Relaxed structures from a DFT study of these cases:
- interstitial N in LuSi (Cmcm)
- interstitial N next to a vacancy of Lu in LuSi (Cmcm)
- off-center N on Si's site in LuSi (Cmcm)

They can include metastable forms and reference structures, such as a clean host or a free molecule. Learned potentials proposed many of the starting structures, and made any amorphous part.

A periodic cell (Lu96NSi96), relaxed in r2SCAN:
193
Lattice="16.5366 0 0 -8.2683 10.233 -11.2489 -8.2683 10.233 11.2489" pbc="T T T"
Si -6.197 9.426 -10.31
Si -2.071 9.426 -10.31
Si 2.049 9.387 -10.296
Si 6.22 9.387 -10.296
Si 2.065 11.034 -8.453
Si 6.203 11.034 -8.453
Lu -4.134 8.799 -8.432
Lu -0.008 8.791 -8.429
Lu 4.134 8.805 -8.445
Lu 8.276 8.791 -8.429
Si -6.199 11.039 -8.434
Si -2.07 11.039 -8.434
Lu -2.063 6.563 -6.581
Lu 2.068 6.555 -6.57
Lu 6.201 6.555 -6.57
Lu 10.331 6.563 -6.581
Si -6.201 9.436 -6.56
Si -2.068 9.436 -6.56
Si 2.069 9.433 -6.566
Si 6.199 9.433 -6.566
Lu -8.275 11.674 -6.568
Lu -4.134 11.678 -6.562
Lu 0.007 11.674 -6.568
Lu 4.134 11.675 -6.558
Si 0.003 5.929 -4.698
Si 4.134 5.922 -4.693
Si 8.266 5.929 -4.698
Si -4.134 5.953 -4.725
Lu -4.134 8.818 -4.698
Lu 0.002 8.801 -4.69
Lu 4.134 8.795 -4.688
Lu 8.266 8.801 -4.69
Si -6.205 11.046 -4.689
Si -2.063 11.046 -4.689
Si 2.07 11.037 -4.689
Si 6.198 11.037 -4.689
Lu -10.339 13.914 -4.69
Lu -6.207 13.917 -4.694
Lu -2.061 13.917 -4.694
Lu 2.071 13.914 -4.69
Si -12.402 16.167 -4.672
Si -8.273 16.153 -4.691
Si -4.134 16.163 -4.689
Si 0.005 16.153 -4.691
Si 12.402 4.44 -2.853
Si 0.021 4.325 -2.831
Si 4.134 4.313 -2.816
Si 8.247 4.325 -2.831
Lu -2.06 6.556 -2.818
Lu 2.071 6.557 -2.816
Lu 6.197 6.557 -2.816
Lu 10.328 6.556 -2.818
Si -6.203 9.435 -2.817
Si -2.065 9.435 -2.817
Si 2.068 9.429 -2.812
Si 6.201 9.429 -2.812
Lu -8.272 11.67 -2.813
Lu -4.134 11.675 -2.813
Lu 0.004 11.67 -2.813
Lu 4.134 11.668 -2.815
Si -8.271 14.541 -2.816
Si -4.134 14.546 -2.819
Si 0.003 14.541 -2.816
Si 4.134 14.543 -2.813
Lu -10.334 16.783 -2.806
Lu -6.204 16.777 -2.817
Lu -2.065 16.777 -2.817
Lu 2.066 16.783 -2.806
Si -4.134 6.034 -0.968
Lu -2.018 3.639 -0.946
Lu 10.286 3.639 -0.946
Lu 2.073 3.678 -0.939
Lu 6.195 3.678 -0.939
Si 0.008 5.92 -0.941
Si 4.134 5.92 -0.938
Si 8.261 5.92 -0.941
Lu -4.134 8.832 -0.937
Lu 0 8.796 -0.937
Lu 4.134 8.797 -0.936
Lu 8.268 8.796 -0.937
Si -6.206 11.038 -0.936
Si -2.063 11.038 -0.936
Si 2.068 11.036 -0.936
Si 6.2 11.036 -0.936
Lu -10.337 13.907 -0.938
Lu -6.201 13.908 -0.941
Lu -2.067 13.908 -0.941
Lu 2.069 13.907 -0.938
Si -12.402 16.135 -0.939
Si -8.268 16.139 -0.939
Si -4.134 16.149 -0.94
Si -0.001 16.139 -0.939
Lu -12.402 19.023 -0.943
Lu -8.286 19.003 -0.937
Lu -4.134 19.023 -0.933
Lu 0.017 19.003 -0.937
N 12.402 3.042 -0.714
Lu 12.402 1.425 0.849
Si 12.402 4.26 0.808
Lu 0.018 1.43 0.942
Lu 4.134 1.434 0.94
Lu 8.25 1.43 0.942
Si 0.014 4.316 0.946
Si 4.134 4.311 0.939
Si 8.254 4.316 0.946
Lu -2.084 6.522 0.924
Lu 10.352 6.522 0.924
Lu 2.069 6.554 0.939
Lu 6.199 6.554 0.939
Si -6.204 9.422 0.941
Si -2.064 9.422 0.941
Si 2.068 9.427 0.941
Si 6.201 9.427 0.941
Lu -8.272 11.665 0.941
Lu -4.134 11.669 0.941
Lu 0.003 11.665 0.941
Lu 4.134 11.668 0.941
Si -8.27 14.536 0.937
Si -4.134 14.54 0.937
Si 0.002 14.536 0.937
Si 4.134 14.546 0.938
Lu -10.335 16.781 0.93
Lu -6.203 16.767 0.939
Lu -2.065 16.767 0.939
Lu 2.067 16.781 0.93
Lu -2.103 3.685 2.775
Lu 2.071 3.684 2.819
Lu 6.198 3.684 2.819
Lu 10.371 3.685 2.775
Si -4.134 5.949 2.831
Si -0.006 5.926 2.812
Si 4.134 5.923 2.815
Si 8.274 5.926 2.812
Lu -4.134 8.8 2.812
Lu 0.001 8.797 2.818
Lu 4.134 8.795 2.817
Lu 8.267 8.797 2.818
Si -6.206 11.036 2.816
Si -2.062 11.036 2.816
Si 2.071 11.036 2.817
Si 6.197 11.036 2.817
Lu -10.338 13.913 2.813
Lu -6.204 13.908 2.814
Lu -2.064 13.908 2.814
Lu 2.07 13.913 2.813
Si -8.268 16.147 2.809
Si 0 16.147 2.809
Si -12.402 16.171 2.799
Si -4.134 16.153 2.809
Si -0.015 4.313 4.674
Si 4.134 4.321 4.69
Si 8.284 4.313 4.674
Si 12.402 4.328 4.681
Lu -2.074 6.563 4.693
Lu 2.064 6.559 4.689
Lu 6.204 6.559 4.689
Lu 10.343 6.563 4.693
Si -6.201 9.434 4.69
Si -2.067 9.434 4.69
Si 2.073 9.44 4.703
Si 6.195 9.44 4.703
Lu -8.279 11.672 4.697
Lu -4.134 11.672 4.687
Lu 0.011 11.672 4.697
Lu 4.134 11.679 4.686
Si -8.275 14.545 4.691
Si -4.134 14.549 4.682
Si 0.007 14.545 4.691
Si 4.134 14.551 4.687
Lu -4.134 8.804 6.576
Lu -0.001 8.799 6.562
Lu 4.134 8.819 6.584
Lu 8.269 8.799 6.562
Si -6.201 11.041 6.562
Si -2.067 11.041 6.562
Si 2.086 11.053 6.6
Si 6.182 11.053 6.6
Lu -10.35 13.922 6.583
Lu -6.195 13.915 6.552
Lu -2.073 13.915 6.552
Lu 2.081 13.922 6.583
Si -6.2 9.43 8.437
Si -2.068 9.43 8.437
Si 2.058 9.408 8.434
Si 6.21 9.408 8.434
Lu -8.256 11.671 8.44
Lu -4.134 11.67 8.437
Lu -0.012 11.671 8.44
Lu 4.134 11.789 8.643
Si 1.979 10.925 10.322
Si 6.289 10.925 10.322
Si -6.194 11.033 10.313
Si -2.074 11.033 10.313

A periodic cell (Lu95NSi96), relaxed in r2SCAN:
192
Lattice="16.5366 0 0 -8.2683 10.233 -11.2489 -8.2683 10.233 11.2489" pbc="T T T"
Si -6.199 9.429 -10.302
Si -2.076 9.423 -10.302
Si 2.061 9.418 -10.307
Si 6.213 9.419 -10.311
Lu -4.134 8.795 -8.421
Lu -0.001 8.792 -8.432
Lu 4.135 8.79 -8.43
Lu 8.278 8.791 -8.423
Si -6.197 11.04 -8.431
Si -2.068 11.041 -8.432
Si 2.056 11.045 -8.436
Si 6.235 11.026 -8.413
Lu -2.06 6.555 -6.566
Lu 2.065 6.552 -6.565
Lu 6.203 6.551 -6.562
Lu 10.332 6.553 -6.565
Si -6.2 9.434 -6.557
Si -2.064 9.435 -6.559
Si 2.066 9.412 -6.553
Si 6.206 9.418 -6.551
Lu -8.26 11.67 -6.551
Lu -4.132 11.678 -6.56
Lu -0.001 11.672 -6.56
Lu 4.139 11.664 -6.557
Si -0.001 5.912 -4.685
Si 4.134 5.919 -4.688
Si 8.27 5.912 -4.685
Si -4.128 5.972 -4.704
Lu -4.131 8.821 -4.692
Lu -0.002 8.799 -4.685
Lu 4.133 8.792 -4.684
Lu 8.274 8.794 -4.68
Si -6.198 11.043 -4.682
Si -2.064 11.045 -4.685
Si 2.067 11.032 -4.688
Si 6.203 11.032 -4.684
Lu -10.335 13.909 -4.686
Lu -6.198 13.917 -4.688
Lu -2.068 13.92 -4.687
Lu 2.069 13.91 -4.692
Si -12.402 16.148 -4.688
Si -8.269 16.147 -4.685
Si -4.133 16.167 -4.691
Si -0.002 16.152 -4.682
Si 12.422 4.429 -2.867
Si -0.013 4.301 -2.809
Si 4.134 4.31 -2.815
Si 8.283 4.298 -2.817
Lu 2.064 6.55 -2.808
Lu -2.056 6.576 -2.82
Lu 6.204 6.55 -2.813
Lu 10.336 6.569 -2.823
Si -6.197 9.437 -2.811
Si -2.067 9.441 -2.812
Si 2.067 9.431 -2.811
Si 6.202 9.424 -2.811
Lu -8.27 11.668 -2.81
Lu -4.132 11.681 -2.809
Lu 0.003 11.673 -2.811
Lu 4.134 11.665 -2.81
Si -8.271 14.539 -2.813
Si 0.002 14.544 -2.814
Si 4.133 14.538 -2.814
Si -4.132 14.559 -2.811
Lu -10.343 16.778 -2.813
Lu -6.205 16.775 -2.821
Lu -2.069 16.801 -2.809
Lu 2.073 16.781 -2.815
Lu -2.106 3.637 -0.965
Lu 10.432 3.616 -0.985
Lu -4.137 19.079 -0.967
N 11.522 1.803 -0.893
Lu 2.072 3.678 -0.937
Lu 6.192 3.676 -0.94
Si -4.127 5.932 -0.945
Si -0.007 5.913 -0.943
Si 4.134 5.916 -0.939
Si 8.273 5.911 -0.944
Lu -4.133 8.807 -0.935
Lu -0.002 8.796 -0.938
Lu 4.133 8.793 -0.935
Lu 8.272 8.79 -0.939
Si -6.203 11.043 -0.938
Si -2.065 11.045 -0.938
Si 2.067 11.034 -0.936
Si 6.2 11.031 -0.937
Lu -10.338 13.906 -0.938
Lu -6.201 13.915 -0.938
Lu -2.066 13.918 -0.938
Lu 2.068 13.909 -0.937
Si -12.403 16.142 -0.937
Si -8.272 16.148 -0.94
Si 0.003 16.146 -0.939
Si -4.138 16.175 -0.937
Lu -12.405 19.023 -0.934
Lu -8.301 19.011 -0.942
Lu 0.028 19.011 -0.938
Lu 0.01 1.436 0.936
Lu 4.135 1.436 0.947
Lu 8.24 1.434 0.93
Si -0.016 4.31 0.922
Si 4.137 4.312 0.939
Si 8.297 4.301 0.922
Lu -2.057 6.568 0.937
Lu 2.064 6.553 0.932
Lu 6.207 6.552 0.932
Lu 10.334 6.561 0.939
Si -6.202 9.434 0.936
Si -2.068 9.439 0.935
Si 2.067 9.429 0.938
Si 6.201 9.425 0.939
Lu -8.272 11.67 0.937
Lu -4.136 11.677 0.936
Lu 0.001 11.671 0.937
Lu 4.134 11.666 0.937
Si -8.271 14.541 0.936
Si 0.001 14.543 0.937
Si 4.134 14.545 0.94
Si -4.135 14.552 0.935
Lu -10.339 16.781 0.939
Lu -6.206 16.78 0.94
Lu -2.067 16.791 0.932
Lu 2.07 16.782 0.941
Lu 12.44 1.455 0.965
Si 12.422 4.396 0.974
Lu -2.056 3.684 2.811
Lu 2.065 3.687 2.809
Lu 6.209 3.685 2.806
Lu 10.334 3.693 2.836
Si 0 5.916 2.809
Si 4.136 5.926 2.811
Si 8.269 5.916 2.805
Si -4.127 5.952 2.824
Lu -4.137 8.808 2.805
Lu -0.004 8.799 2.807
Lu 4.134 8.795 2.812
Lu 8.269 8.794 2.807
Si -6.209 11.041 2.81
Si -2.068 11.042 2.809
Si 2.064 11.037 2.817
Si 6.201 11.039 2.818
Lu -10.338 13.914 2.814
Lu -6.205 13.915 2.812
Lu -2.066 13.916 2.813
Lu 2.07 13.914 2.816
Si -0.001 16.15 2.81
Si -12.401 16.162 2.811
Si -8.268 16.152 2.81
Si -4.134 16.154 2.812
Si 0.003 4.309 4.687
Si 4.137 4.32 4.684
Si 8.268 4.317 4.691
Si 12.408 4.305 4.683
Lu -2.063 6.548 4.688
Lu 2.066 6.558 4.688
Lu 6.204 6.563 4.69
Lu 10.332 6.551 4.69
Si -6.206 9.429 4.679
Si -2.074 9.425 4.671
Si 2.055 9.43 4.69
Si 6.212 9.436 4.696
Lu -8.277 11.667 4.698
Lu -4.142 11.671 4.676
Lu 0 11.665 4.696
Lu 4.132 11.667 4.678
Si -8.276 14.544 4.692
Si -4.137 14.548 4.684
Si 0.006 14.545 4.689
Si 4.137 14.543 4.705
Lu -4.141 8.786 6.543
Lu -0.026 8.779 6.546
Si -2.09 11.031 6.541
Lu 4.135 8.842 6.58
Lu 8.277 8.79 6.563
Si -6.198 11.035 6.553
Si 2.084 11.009 6.595
Si 6.164 11.014 6.594
Lu -10.347 13.899 6.571
Lu -6.201 13.915 6.561
Lu -2.073 13.912 6.559
Lu 2.081 13.9 6.558
Si -6.189 9.426 8.434
Si -2.092 9.418 8.426
Si 2.034 9.385 8.394
Si 6.217 9.439 8.44
Lu -8.229 11.661 8.435
Lu -4.137 11.667 8.428
Lu -0.087 11.66 8.401
Si 1.969 10.911 10.225
Si -6.185 11.034 10.316
Si -2.088 11.025 10.312
Si 6.281 10.966 10.302

A periodic cell (Lu95NSi96), relaxed in r2SCAN:
192
Lattice="16.5366 0 0 -8.2683 10.233 -11.2489 -8.2683 10.233 11.2489" pbc="T T T"
Si -6.211 9.43 -10.318
Si -2.057 9.43 -10.318
Si 2.067 9.451 -10.318
Si 6.201 9.451 -10.318
Lu 0.011 8.799 -8.451
Lu 8.257 8.799 -8.451
Si -6.223 11.046 -8.462
Si -2.045 11.046 -8.462
Lu -4.134 8.801 -8.444
Lu 4.134 8.792 -8.423
Si 2.047 11.017 -8.396
Si 6.222 11.017 -8.396
Lu 2.063 6.546 -6.55
Lu 6.205 6.546 -6.55
Lu -2.067 6.551 -6.561
Lu 10.335 6.551 -6.561
Si -6.205 9.437 -6.575
Si -2.063 9.437 -6.575
Lu -8.259 11.671 -6.559
Lu -4.134 11.672 -6.585
Lu -0.009 11.671 -6.559
Lu 4.134 11.664 -6.551
Si 2.061 9.412 -6.539
Si 6.207 9.412 -6.539
Si -4.134 5.945 -4.692
Si -0.008 5.911 -4.682
Si 4.134 5.914 -4.682
Si 8.276 5.911 -4.682
Lu -4.134 8.812 -4.701
Lu -0.01 8.793 -4.682
Lu 4.134 8.79 -4.679
Lu 8.278 8.793 -4.682
Si -6.197 11.04 -4.693
Si -2.071 11.04 -4.693
Si 2.061 11.03 -4.683
Si 6.208 11.03 -4.683
Lu -10.336 13.907 -4.691
Lu -6.198 13.914 -4.691
Lu -2.07 13.914 -4.691
Lu 2.068 13.907 -4.691
Si -12.402 16.146 -4.686
Si -8.269 16.148 -4.684
Si 0 16.148 -4.684
Si -4.134 16.156 -4.694
Si -0.017 4.309 -2.807
Si 4.134 4.306 -2.809
Si 8.286 4.309 -2.807
Si 12.402 4.403 -2.82
Lu 2.064 6.549 -2.813
Lu 6.204 6.549 -2.813
Lu -2.066 6.575 -2.815
Lu 10.335 6.575 -2.815
Si -6.196 9.44 -2.814
Si -2.072 9.44 -2.814
Si 2.064 9.427 -2.809
Si 6.205 9.427 -2.809
Lu -8.266 11.67 -2.81
Lu -4.134 11.676 -2.814
Lu -0.002 11.67 -2.81
Lu 4.134 11.665 -2.814
Si -8.269 14.54 -2.813
Si -4.134 14.546 -2.814
Si 0.001 14.54 -2.813
Si 4.134 14.54 -2.813
Lu -10.339 16.78 -2.814
Lu -6.198 16.774 -2.813
Lu -2.071 16.774 -2.813
Lu 2.071 16.78 -2.814
N 12.402 1.019 -1.025
Lu -4.134 19.071 -0.955
Lu -2.099 3.708 -0.949
Lu 2.058 3.677 -0.938
Lu 6.21 3.677 -0.938
Lu 10.367 3.708 -0.949
Si -0.007 5.927 -0.941
Si 4.134 5.916 -0.939
Si 8.275 5.927 -0.941
Si -4.134 5.953 -0.935
Lu -4.134 8.816 -0.931
Lu -0.005 8.801 -0.936
Lu 4.134 8.793 -0.936
Lu 8.274 8.801 -0.936
Si -6.2 11.045 -0.936
Si -2.068 11.045 -0.936
Si 2.067 11.033 -0.937
Si 6.201 11.033 -0.937
Lu -10.337 13.909 -0.935
Lu -6.201 13.912 -0.934
Lu -2.067 13.912 -0.934
Lu 2.068 13.909 -0.935
Si -12.402 16.148 -0.938
Si -8.271 16.145 -0.938
Si 0.003 16.145 -0.938
Si -4.134 16.152 -0.934
Lu -12.402 19.028 -0.939
Lu -8.257 19.008 -0.94
Lu -0.012 19.008 -0.94
Lu -0.087 1.437 0.886
Lu 4.134 1.433 0.923
Lu 8.355 1.437 0.886
Si -0.019 4.319 0.926
Si 4.134 4.309 0.934
Si 8.288 4.319 0.926
Si 12.402 4.363 0.947
Lu -2.064 6.57 0.94
Lu 2.065 6.552 0.934
Lu 6.203 6.552 0.934
Lu 10.333 6.57 0.94
Si -6.201 9.442 0.941
Si -2.068 9.442 0.941
Si 2.067 9.426 0.937
Si 6.201 9.426 0.937
Lu -8.27 11.673 0.939
Lu -4.134 11.677 0.945
Lu 0.002 11.673 0.939
Lu 4.134 11.669 0.937
Si -8.27 14.545 0.941
Si -4.134 14.547 0.944
Si 0.002 14.545 0.941
Si 4.134 14.55 0.939
Lu -10.336 16.785 0.941
Lu -6.199 16.789 0.936
Lu -2.069 16.789 0.936
Lu 2.068 16.785 0.941
Lu 12.402 1.472 1.12
Lu -2.06 3.691 2.815
Lu 2.056 3.68 2.797
Lu 6.213 3.68 2.797
Lu 10.328 3.691 2.815
Si -4.134 5.947 2.822
Si -0.002 5.92 2.811
Si 4.134 5.918 2.809
Si 8.27 5.92 2.811
Lu -4.134 8.808 2.813
Lu -0.005 8.798 2.808
Lu 4.134 8.789 2.807
Lu 8.273 8.798 2.808
Si -6.206 11.044 2.821
Si -2.062 11.044 2.821
Si 2.066 11.038 2.815
Si 6.202 11.038 2.815
Lu -10.339 13.914 2.815
Lu -6.206 13.918 2.819
Lu -2.063 13.918 2.819
Lu 2.071 13.914 2.815
Si -12.402 16.165 2.812
Si -8.269 16.155 2.814
Si -4.134 16.155 2.818
Si 0.001 16.155 2.814
Si 0.002 4.313 4.687
Si 4.134 4.311 4.676
Si 8.267 4.313 4.687
Si 12.402 4.307 4.681
Lu -2.068 6.55 4.688
Lu 10.336 6.55 4.688
Lu 2.066 6.556 4.686
Lu 6.202 6.556 4.686
Si -6.202 9.432 4.688
Si -2.066 9.432 4.688
Si 2.057 9.432 4.682
Si 6.212 9.432 4.682
Lu -8.282 11.666 4.709
Lu -4.134 11.67 4.696
Lu 0.014 11.666 4.709
Lu 4.134 11.662 4.672
Si -8.282 14.543 4.698
Si -4.134 14.543 4.693
Si 0.014 14.543 4.698
Si 4.134 14.535 4.711
Lu -4.134 8.792 6.565
Lu -0.01 8.784 6.557
Lu 4.134 8.825 6.567
Lu 8.278 8.784 6.557
Si -6.207 11.037 6.568
Si -2.061 11.037 6.568
Si 2.122 10.994 6.589
Si 6.146 10.994 6.589
Lu -10.358 13.89 6.59
Lu -6.208 13.907 6.571
Lu -2.061 13.907 6.571
Lu 2.09 13.89 6.59
Si -6.199 9.425 8.436
Si -2.07 9.425 8.436
Si 2.032 9.38 8.405
Si 6.236 9.38 8.405
Lu -8.291 11.658 8.433
Lu -4.134 11.664 8.446
Lu 0.023 11.658 8.433
Si 2.344 11.087 10.127
Si 5.924 11.087 10.127
Si -6.238 11.032 10.31
Si -2.03 11.032 10.31

A periodic cell (Lu95NSi96), relaxed in r2SCAN:
192
Lattice="16.5366 0 0 -8.2683 10.233 -11.2489 -8.2683 10.233 11.2489" pbc="T T T"
Si -6.204 9.426 -10.312
Si -2.064 9.426 -10.312
Si 2.057 9.417 -10.312
Si 6.211 9.417 -10.312
Lu -4.134 8.8 -8.44
Lu -0.004 8.787 -8.434
Lu 4.134 8.782 -8.426
Lu 8.272 8.787 -8.434
Si -6.213 11.038 -8.449
Si -2.056 11.038 -8.449
Si 2.066 11.027 -8.442
Si 6.203 11.027 -8.442
Lu -2.051 6.562 -6.588
Lu 10.319 6.562 -6.588
Si -6.203 9.441 -6.567
Si -2.065 9.441 -6.567
Si 2.066 9.411 -6.557
Si 6.203 9.411 -6.557
Lu -8.273 11.667 -6.567
Lu -4.134 11.682 -6.581
Lu 0.005 11.667 -6.567
Lu 4.134 11.659 -6.564
Lu 2.052 6.539 -6.55
Lu 6.216 6.539 -6.55
Si -4.134 6.078 -4.78
Si -0.029 5.903 -4.684
Si 4.134 5.915 -4.679
Si 8.297 5.903 -4.684
Lu -0.005 8.8 -4.685
Lu 4.134 8.788 -4.687
Lu 8.273 8.8 -4.685
Lu -4.134 8.863 -4.691
Si 2.067 11.029 -4.689
Si 6.201 11.029 -4.689
Si -6.206 11.063 -4.696
Si -2.062 11.063 -4.696
Lu -10.337 13.906 -4.684
Lu -6.2 13.923 -4.692
Lu -2.068 13.923 -4.692
Lu 2.069 13.906 -4.684
Si -12.402 16.141 -4.686
Si -8.269 16.146 -4.689
Si 0.001 16.146 -4.689
Si -4.134 16.16 -4.696
N 12.402 3.172 -2.812
Si -0.079 4.285 -2.812
Si 4.134 4.307 -2.812
Si 8.348 4.285 -2.812
Si 12.402 4.886 -2.812
Lu 2.044 6.54 -2.812
Lu 6.224 6.54 -2.812
Lu -2.02 6.651 -2.812
Lu 10.288 6.651 -2.812
Si 2.066 9.426 -2.812
Si 6.202 9.426 -2.812
Si -6.203 9.484 -2.812
Si -2.065 9.484 -2.812
Lu -8.273 11.679 -2.812
Lu -4.134 11.699 -2.812
Lu 0.005 11.679 -2.812
Lu 4.134 11.664 -2.812
Si -8.269 14.545 -2.812
Si 0 14.545 -2.812
Si 4.134 14.539 -2.812
Si -4.134 14.56 -2.812
Lu -10.339 16.779 -2.812
Lu -6.201 16.789 -2.812
Lu -2.068 16.789 -2.812
Lu 2.071 16.779 -2.812
Lu -2.301 3.602 -1.116
Lu 10.569 3.602 -1.116
Lu 2.055 3.672 -0.947
Lu 6.213 3.672 -0.947
Si -0.029 5.903 -0.94
Si 4.134 5.915 -0.945
Si 8.297 5.903 -0.94
Lu -0.005 8.8 -0.939
Lu 4.134 8.788 -0.938
Lu 8.273 8.8 -0.939
Lu -4.134 8.863 -0.934
Si 2.067 11.029 -0.935
Si 6.201 11.029 -0.935
Si -6.206 11.063 -0.929
Si -2.062 11.063 -0.929
Lu -10.337 13.906 -0.94
Lu -6.2 13.923 -0.933
Lu -2.068 13.923 -0.933
Lu 2.069 13.906 -0.94
Si -12.402 16.141 -0.939
Si -8.269 16.146 -0.935
Si 0.001 16.146 -0.935
Si -4.134 16.16 -0.928
Lu -12.402 19.023 -0.94
Lu -8.277 19.013 -0.94
Lu 0.008 19.013 -0.94
Lu -4.134 19.05 -0.949
Si -4.134 6.078 -0.844
Lu -0.026 1.429 0.909
Lu 4.134 1.431 0.933
Lu 8.295 1.429 0.909
Si -0.056 4.293 0.899
Si 4.134 4.304 0.926
Si 8.324 4.293 0.899
Si 12.402 4.308 0.928
Lu 2.052 6.539 0.925
Lu 6.216 6.539 0.925
Si -6.203 9.441 0.943
Si -2.065 9.441 0.943
Si 2.066 9.411 0.933
Si 6.203 9.411 0.933
Lu -8.273 11.667 0.943
Lu 0.005 11.667 0.943
Lu 4.134 11.659 0.94
Si -8.272 14.536 0.94
Si 0.004 14.536 0.94
Si 4.134 14.544 0.934
Lu -10.335 16.78 0.936
Lu -6.203 16.781 0.944
Lu -2.065 16.781 0.944
Lu 2.067 16.78 0.936
Lu 12.402 1.409 0.971
Lu -2.051 6.562 0.963
Lu 10.319 6.562 0.963
Lu -4.134 11.682 0.957
Si -4.134 14.547 0.954
Lu -2.075 3.67 2.816
Lu 2.051 3.677 2.79
Lu 6.217 3.677 2.79
Lu 10.343 3.67 2.816
Si -4.134 5.939 2.824
Si -0.004 5.901 2.805
Si 4.134 5.914 2.798
Si 8.272 5.901 2.805
Lu -4.134 8.8 2.815
Lu -0.004 8.787 2.81
Lu 4.134 8.782 2.802
Lu 8.272 8.787 2.81
Si -6.213 11.038 2.825
Si -2.056 11.038 2.825
Si 2.066 11.027 2.817
Si 6.203 11.027 2.817
Lu -10.343 13.903 2.809
Lu -6.217 13.91 2.834
Lu -2.051 13.91 2.834
Lu 2.075 13.903 2.809
Si -8.272 16.134 2.82
Si -4.134 16.147 2.827
Si 0.004 16.134 2.82
Si -12.402 16.172 2.8
Si -0.004 4.303 4.685
Si 4.134 4.314 4.671
Si 8.272 4.303 4.685
Si 12.402 4.311 4.69
Lu -2.067 6.547 4.689
Lu 2.065 6.548 4.68
Lu 6.203 6.548 4.68
Lu 10.335 6.547 4.689
Si -6.204 9.426 4.687
Si -2.064 9.426 4.687
Si 2.057 9.417 4.687
Si 6.211 9.417 4.687
Lu 4.134 11.642 4.653
Lu -8.295 11.662 4.716
Lu -4.134 11.664 4.691
Lu 0.026 11.662 4.716
Si -8.324 14.526 4.726
Si -4.134 14.537 4.699
Si 0.056 14.526 4.726
Si 4.134 14.541 4.697
Lu -4.134 8.79 6.564
Lu -0.008 8.78 6.565
Lu 4.134 8.817 6.573
Lu 8.277 8.78 6.565
Si -6.205 11.032 6.56
Si -2.064 11.032 6.56
Si 2.112 10.964 6.582
Si 6.157 10.964 6.582
Lu -6.213 13.905 6.572
Lu -2.055 13.905 6.572
Lu -10.569 13.835 6.741
Lu 2.301 13.835 6.741
Si -6.193 9.423 8.437
Si -2.075 9.423 8.437
Si 2.063 9.416 8.437
Si 6.205 9.416 8.437
Lu -8.252 11.647 8.437
Lu -0.017 11.647 8.437
Lu -4.134 11.666 8.437
Si -6.205 11.032 10.314
Si -2.064 11.032 10.314
Si 2.112 10.964 10.292
Si 6.157 10.964 10.292
